{"formula": "a-SiO₂ with 2.1 OSiMe3/nm² and 2.1 OH/nm²", "case": "surface Si atom (bonded to O and 2 C, and to O of the adsorbate; 1.7 Å below the adsorbate-free surface's top heavy atom) beside reacted butanal (turned into C5H11O (with CH3 from the slab, on Si)), 0.69 nm⁻² coverage", "xc": "r2SCAN+rVV10", "remark": "one small patch, and a learned potential made the glass; the surface is metastable, as it has a lower form; other products may be lower", "length of the Si–O bond [Å]": 1.65, "minimum bond distance r_min(Si–C) [Å]": 1.85, "maximum Si–C bond length [Å]": 1.86, "substrate–adsorbate bond distance d(Si–O) [Å]": 1.64}